Na23AuSi12O36 (space group P1) by HSE06 => computed band-gap energy (incl. SOC) 4.70 eV, formation energy with respect to competing phases 15 meV/atom
Al2VO4 (space group P4122) by r²SCAN+U => ρ 4.19 g/cm³, formation energy with respect to competing phases 25 meV/atom
Ba2Sb (space group I4/mmm), (101) surface by r²SCAN+rVV10 => γ_surf 0.52 J m-2
Ba4Zr3TiS12 (space group P21/c) by r²SCAN+rVV10 => total magnetic moment per atom 0.00 μB per atom